First-principles data

crystal  case  method  remark  solute segregation energy, referenced to a substitutional site in bulk Mo (negative values favour segregation) [eV]
bcc Mo symmetric tilt Σ9 (114)/[1-10] GB with Re solute  substituting for Mo 1.5 Å from the boundary plane, one solute atom per 0.84 nm²  r²SCAN  this method missed its lab check  -0.26